{"formula": "Cd1 O3 Zn2", "sg": "P3m1", "xc": "MACE-MPA-0+D3(BJ) (machine-learned potential)", "volume per atom [Å³ per atom]": 13.5}